Calculated properties

Calculations on MgSnCu3Ag (No. 160) with HSE12s yield a density of states within about 0.2 eV of the Fermi level of 0.134 states/eV per atom. Calculations on HgZn3Te4 (No. 215) with DFT-PBEsol (remark: doubtful: two programs disagree under PBEsol) yield a static dielectric constant of 14.1. With DFT (r2SCAN), we obtain for Nb3CoAl3Ga2 (P-62m) a formation energy of -0.39 eV/atom. Calculations on Be2ZnSe2Te (I-4m2) with r²SCAN+SOC yield a volume of 20.8 Å³/atom. Calculations on V6AlSn (No. 38) with DFT-PBEsol (remark: doubtful) yield a resistivity at 300 K of 139.5 μΩ cm. With PBEsol+D3, we obtain for zinc-blende CdSe (No. 216) a calculated band gap of 0.69 eV. When CdSe (F-43m) is measured, the band gap is 1.7 eV (sphalerite, 300 K, direct). With DFT (r2SCAN), we obtain for FeCo2Pd (P4mm) (remark: doubtful: it relaxed to a cell whose proportions differ from the given one's by over 8%; without LO-TO splitting) a highest zone-center phonon of 250 cm-1. With MS-B86bl, we obtain for Y6InBiO2 (No. 225) a formation energy of -1.37 eV/atom. Calculations on PdNb2S4Se2 (C2/m) (+0.5% uniaxial strain along [010]) with HSE12s yield a calculated band gap of 0.00 eV. Calculations on ZnCd4S2Se3 (No. 160) with DD-r²SCANH yield a calculated smallest direct gap of 1.963 eV. With DFT (r2SCAN), we obtain for ilmenite-type ZnGeO3 (R-3) a static dielectric constant of 14.1. Calculations on TiTa2Si2C5 (P3m1) with DFT-PBEsol yield a lowest optical phonon at the zone centre (negative if imaginary) of 46.15 cm⁻¹.